First-principles data

At the r²SCAN level, rhombohedral Ca$_3$Ir$_7$B$_2$ (R-3m) shows an elastic shear modulus of 67.8 GPa, a Young's modulus of 182 GPa, a ν of 0.34, a theoretical density of 13.1 g/cm^3, a bulk modulus under hydrostatic loading of 196 GPa and a universal anisotropy factor A$_U$ of 0.73. According to r2SCAN+rVV10, Na4Pu3HfTe8 (R-3m) has a net magnetization of 1.00 μB/atom.